DFT results

At the PET-OMAD-S (machine-learned potential) level, hexagonal HfNbN2 (hafnium niobium nitride) [P-6m2, hexagonal] shows a cell volume per atom of 11 Å³/atom.